Computed values

Formula  Symmetry  Method  Result
Ag₅Al₂  R3̄m, rhombohedral  r²SCAN  N(E) within ~0.2 eV of EF 0.256 states/eV per atom
KGeH3  P21/m  PET-OMAD-S (machine-learned potential)  V/N 16.2 A^3/atom